C1 Si1 (F-43m), O on C's site at the coherent twin boundary on (111), a rotation twin, charge 0
functional: HSE06 on r²SCAN geometries
remark: not checked against measurements; the charge may not stay on the guest; a lower structure may be missing
segregation energy (on the site nearest the fault plane, negative if bound): 0.503 eV
segregation energy (on the lowest site near the fault, negative if bound): 0.115 eV

diamond-cubic Ge (Fd-3m), vacancy of Ge next to interstitial H, net spin 1 μB at charge 0 and 0 μB at charge -1
functional: DD-r²SCAN
remark: the spin is unsure; a lower electronic state was found; such values missed their lab check
relaxation energy (charge 0, from the geometry of charge -1): 0.07 eV
Huang Rhys factor (charge 0, from the geometry of charge -1): 6.1
effective phonon energy (charge 0, along the 0/-1 configuration coordinate): 11 meV
relaxation energy (charge -1, from the geometry of charge 0): 0.10 eV
Huang Rhys factor (charge -1, from the geometry of charge 0): 7.9
effective phonon energy (charge -1, along the 0/-1 configuration coordinate): 13 meV

monoclinic Ga2O3, point defect C_i, net spin 1 μB at charge +1 and 0 μB at charge 0, in a metastable form at charge +1
functional: DFT-r2SCAN
remark: one charge is never the lowest (negative U); this method missed its lab check
transition level above valence band (+1/0): 2.06 eV
transition level below conduction band (+1/0): 0.96 eV

amorphous In-Ga-Zn oxide (In:Ga:Zn = 5:1:3), Zn atom (bonded to 4 O; to 5 O without the defect; 3.61 Å from the defect) at interstitial H (charge -1; as H on metal; nearest metals Zn at 1.7 Å, In at 1.9 Å, In at 2.9 Å, Zn at 3.1 Å and In at 3.5 Å)
functional: DFT-r2SCAN
remark: not checked against measurements; a learned potential made the glass; usually not the lowest form at this charge; includes a lasting rearrangement of the glass; without the cell's charged background, about 0.2 eV higher per unit of positive charge; with the core hole its sign may differ
initial-state Zn 1s binding-energy shift (relative to its element's mean in the defect-free film): 0.18 eV
initial-state Zn 1s binding-energy shift (relative to the same atom without the defect): 0.39 eV

gas-phase reaction SbMe3 + H2O → SbMe2(OH) + CH4
functional: transition-state theory on CCSD(T)//PBE0-D3(BJ)
remark: not checked against measurements; the barrier from the reactants' complex may be much higher
log10 of the rate per molecule in s⁻¹ under 100 Pa of the co-reactant (200 °C): -18.0
log10 of the rate per molecule in s⁻¹ under 100 Pa of the co-reactant (300 °C): -14.3
log10 of the rate per molecule in s⁻¹ under 100 Pa of the co-reactant (400 °C): -11.7

TiN(111) with a monolayer of O occupying the next N sites and an H:O ratio of 1:3 in that layer, versus amorphous SiO2 with 4.1 OH per nm², initial uptake of MoCl5 after the inhibitor (dimethylamino)trimethylsilane (100 Pa; a layer with a one-molecule gap in each cell wherever it stays), precursor at 10 Pa
functional: transition-state theory on rev-vdW-DF2//r²SCAN+rVV10 (no better than guessing on published processes)
remark: this method missed its lab check on sticking probabilities; first steps on ideal surfaces, not a film's selectivity; one patch of a glass that a learned potential made; the slab has a lower form; this approach missed its lab check on selectivity; uptake on oxidised TiN is rough
log10 of the uptake rate on oxidised TiN over that on SiO2 (250 °C): 8.4

O vacancy with added NH near the interface of amorphous HfO2 on amorphous InGa3Zn2O8, 0.7 Å into the amorphous InGa3Zn2O8 from interface 1
functional: HISS
remark: one site in one model; a nearby site is lower; a lower state of another sort isn't counted; a lower structure may be missing; the passivant doesn't stay bonded at the defect; includes a wider rearrangement of the stack; not checked against measurements
passivation reaction energy (negative if exothermic) exchanging atoms with N2 molecules and H2 molecules (Fermi level at mid-gap of amorphous InGa3Zn2O8): -0.39 eV
passivation reaction energy (negative if exothermic) from NH3, releasing H2 (Fermi level at mid-gap of amorphous InGa3Zn2O8): 0.84 eV

AlMe3 adsorbed on α-cristobalite SiO2(101) with 4.9 OCH3 per nm², coverage 0.61 per nm², intact
functional: r²SCAN+rVV10
remark: at best metastable, as a reacted form is lower in r2SCAN+rVV10
net Bader charge on the adsorbate: 0.03 e
vacuum level shift on adsorption: 0.63 eV

zinc-blende GaAs (F-43m), Sb on Ga's site, charge +2, atom: Ga with 4 As at 2.44 to 2.50 Å, 4.1 Å from the defect
functional: DFT-r2SCAN
Bader charge of Ga (ground state): 0.66 e
change in the Bader charge of Ga (from the perfect crystal): -0.01 e

Cl-loss channel forming AlCl(OH)⁻ in DEA to gaseous AlCl2(OH)
functional: ωB97M-V//ωB97X-D3(BJ)
remark: not checked against measurements
thermochemical threshold energy at 0 K: 3.04 eV

zinc-blende SiGe, B_Ge–H_i complex, an ordered alloy, charge -1, spin 1/2, about C3v symmetry, nucleus: Ge with 4 Si at 2.40 to 2.41 Å, 5.87 Å from the atom with the most spin, mean of 3 alike
functional: PBEsol on HSE06 geometries
remark: this charge is never the stable one; probably depends on the cell's size; the isotropic part lacks core polarization
isotropic ⁷³Ge hyperfine coupling a: -22.1 MHz
axial ⁷³Ge hyperfine coupling b (A∥ = a + 2b): -0.36 MHz

Rh1 Si1 (P2_13)
functional: DFT-r2SCAN
remark: not checked against measurements
bulk ballistic conductance per area at 300 K (along [100]): 0.0956 ×10¹⁵ S/m²

gaseous GaF2I
functional: HSE06-D3(BJ)//r²SCAN+rVV10
remark: only r2SCAN+rVV10 has a lab check's verdict
dimerisation energy (per dimer, negative if bound): -1.61 eV

amorphous In-Ga-Zn oxide (In:Ga:Zn = 1:3:6), Ga atom (bonded to 4 O; 3.28 Å from the defect) at an O vacancy holding one H (charge -1; as H on metal; the missing O was bonded to 1 Ga and 2 Zn; nearest metals Ga at 1.5 Å, Zn at 1.7 Å, Zn at 1.8 Å, Zn at 2.7 Å and Ga at 3.3 Å)
functional: LAK on r²SCAN geometries
remark: such values missed their lab check; a learned potential made the glass; metals trap two of the electrons, and in HSE06 such forms are almost never as stable as charge +1
quadrupole coupling C_Q of ⁷¹Ga: 26.3 MHz

(10-10) LaCl3, reaction La(TMEDA)* + 3 Cl* → La vacancy + LaCl3(TMEDA)(g) (TMEDA = tetramethylethylenediamine) at a top La atom (originally bonded to 8 Cl), 1.96 nm² cell
functional: rev-vdW-DF2//r²SCAN+rVV10
remark: not checked against measurements; a state may be metastable
desorption energy of the etch product: 3.52 eV

bare (110) face of tungsten, reaction [S]* + SiH2I2 → I* + [S]SiH2I* at a full inhibitor layer of butanethiol (bound by BuSH → C4H9* + S* + ½ H2; 2.7 per nm²), 1.48 nm² cell, gas at 10 Pa
functional: transition-state theory on r²SCAN+rVV10
remark: not checked against measurements; with estimated vibrations
log10 of the prefactor of the reaction from the adsorbed state in s⁻¹ (400 °C): 12.9
log10 of the rate constant of the reaction from the adsorbed state in s⁻¹ (400 °C): 7.4

reaction HBr* + O* → OH* + Br* on Mo(111)
functional: harmonic transition-state theory on RPBE//rev-vdW-DF2
log10 of the forward rate constant in s⁻¹ (200 °C, per site at unit coverages): 12.0
log10 of the forward rate constant in s⁻¹ (300 °C, per site at unit coverages): 12.1
log10 of the forward rate constant in s⁻¹ (400 °C, per site at unit coverages): 12.1
log10 of the backward rate constant in s⁻¹ (300 °C, per site at unit coverages): -4.1

Au (Fm-3m), jump of one solute Zn atom into a neighboring Au vacancy, 2.92 Å jump with fractional vector 0, 0.5, 0.5
functional: RPBE + a wind-force scattering model
remark: the same calculation in r2SCAN missed its lab check
electron-wind coefficient K, the wind's effective charge times the resistivity (negative if pushed along the electron flow) (current along the jump): -91 μΩ cm

isolated system of one neutral scandium atom and one neutral lead atom, lowest electronic state found, relative to the separate atoms
functional: scalar-relativistic PBE0
remark: not checked against measurements
interaction energy (0.7 Å apart): 761.4 eV
interaction energy (0.8 Å apart): 461.2 eV
interaction energy (0.9 Å apart): 291.9 eV

gaseous SiMe3(OiPr), name: isopropoxytrimethylsilane
functional: B2GP-PLYP-D3(BJ)//ωB97X-D3(BJ)
remark: not checked against measurements
vertical ionization energy: 9.68 eV
adiabatic ionization energy: 9.04 eV

gas-phase ion-pair formation e⁻ + ZnEtF → ZnF⁻ + C2H5⁺ + e⁻
functional: CCSD(T)//ωB97X-D3(BJ)
remark: not checked against measurements
thermochemical threshold energy at 0 K: 9.28 eV

Ta3N5 (Cmcm), interstitial Al
functional: DD-RSH-CAM
remark: a further charge may be stable; a lower state may be missing; this method missed its lab check
highest stable charge: 3 e
lowest stable charge: 0.00 e

bare (111) face of copper, reaction [C4H4N]* + HfCl4 → Cl* + [C4H4N]HfCl3* at a full inhibitor layer of pyrrole (bound by pyrrole → C4H4N* + ½ H2; 4.0 per nm²), 1.48 nm² cell
functional: r²SCAN+rVV10
remark: not checked against measurements
reaction energy (from the separated reactants to the adsorbed products): -2.36 eV

gaseous InCl(NMe3), name: chloro(trimethylamine)indium
functional: binary-encounter-Bethe (BEB) theory on Hartree-Fock orbitals with an ωB97M-V threshold
remark: not checked against measurements
peak total electron-impact ionization cross section: 17.7 Å²
electron energy at the peak of the ionization cross section: 74 eV

amorphous In-Ga-Zn oxide (In:Ga:Zn = 1:1:2), O atom (bonded to 3 In and 1 Ga; 3.31 Å from the defect) at an O vacancy holding two H (charge +2; as one H on metal and a hydroxyl; the missing O was bonded to 3 In and 1 Zn; nearest metals Zn at 1.9 Å, In at 2.0 Å, In at 2.3 Å, In at 2.9 Å and Zn at 3.7 Å)
functional: DFT-r2SCAN
remark: such values missed their lab check; a learned potential made the glass
quadrupole coupling C_Q of ¹⁷O: 2.05 MHz
field-gradient asymmetry η: 0.48

H3O⁺-mediated hydrolytic rupture of the Ge–N bond of the oxidized germanium nitride surface model Ge(OH)3-NH2 in aqueous acid, 3 further explicit waters, etchant at 1 mol/L, associative path
functional: PBE0-D3(BJ)/SMD//B3LYP-D4
remark: this method missed its lab check; in ωB97M-V/SMD it lies below a neighboring minimum, so is no barrier from that side
Gibbs energy of the second transition state relative to the separated reactants (H transfer, 25 °C): -15.7 kJ/mol

gas-phase dissociation Ru(EtCp)Et(CO)2 → RuEt(CO)2 + EtCp
functional: ωB97M-V//ωB97X-D3(BJ)
remark: not checked against measurements
bond dissociation energy at 0 K: 3.75 eV

adsorbed CH on Si-terminated tetragonal WSi2(112)
functional: rev-vdW-DF2
remark: the surface itself rearranges
shortest bond from adsorbate C to surface Si: 1.82 Å
shortest bond from adsorbate C to surface W: 2.29 Å
C-H bond length within the adsorbate: 1.09 Å

H/Si(001)-(2×1), band of the bend of GeH bonded to three Si (2 modes per cell) at the reacting site after the step H* + H* → H2(g) (with one atom from each of two neighbouring top atoms that aren't dimerised (SiH-H and GeH-H); each site atom also has an outer H), 2.4 nm² cell
functional: DFT-PBEsol
remark: the product may have lower forms
harmonic wavenumber (intensity-weighted mean): 542 cm-1

F at a subsurface interstitial site of the Al/Ni-terminated NiAl(110) surface, 1.4 F atoms/nm², most stable site 2.15 to 4.3 Å deep
functional: rev-vdW-DF2
remark: this method missed its lab check on pure metals
absorption energy (F taken from gaseous HF minus ½ H2, negative if exothermic): 2.35 eV

Hf2Si2O5N2 glass, reaction Si-O + HF → Si-F + H-O of one molecule with one Si-O bond, at one 1.68 Å bond picked as typical, with the attacked Si bonded to 2 O and 2 N, and the leaving O to 1 Si and 2 Hf at angles of 92° and 127° to the bond
functional: PBE0-D3(BJ) on r²SCAN+rVV10 geometries
remark: barely checked against measurements; a learned potential made the glass; other bonds change too; probably about 0.2 eV too low, to judge by coupled cluster on molecules; the search is unsure in glasses with a metal; the highest of 2 saddles; the attacked bond doesn't fully break; a higher saddle may lie on the way
transition-state energy (relative to the free gas and the empty glass): 0.96 eV
activation barrier (from the molecule's lowest state beside the bond): 1.28 eV

a-InGaZnO4 (cooling rate 270 K/ps), O atom (bonded to 2 In and 2 Zn; 2.97 Å from the defect) at an O vacancy holding two H (charge 0; as two H on metals; the missing O was bonded to 2 In and 1 Ga; nearest metals Ga at 1.8 Å, In at 2.3 Å, Zn at 2.8 Å, In at 2.9 Å and Zn at 3.5 Å)
functional: HSE06 on r²SCAN geometries
remark: such values missed their lab check; a learned potential made the glass; includes a lasting rearrangement of the glass
quadrupole coupling C_Q of ¹⁷O: -2.02 MHz